At the transition-state theory on rev-vdW-DF2//r2SCAN+rVV10 level, MoCl5 adsorbed on a full inhibitor layer of benzoic acid (bound by PhCOOH + OH* → C7H5O2* + H2O; 3.4 per nm²), less one molecule per cell, on amorphous SiO2 surface bearing 4.1 OH groups per nm² (1.45 nm² cell) (remark: not checked against measurements; one patch of a glass that a learned potential made; the slab has a lower form; with estimated vibrations) shows a Arrhenius activation energy of molecular desorption (400 °C) of 1.14 eV, a log10 of the rate constant of molecular desorption in s⁻¹ (250 °C) of 7.4, a log10 of the rate constant of molecular desorption in s⁻¹ (400 °C) of 9.9 and a log10 of the rate constant of molecular desorption in s⁻¹ (550 °C) of 11.4.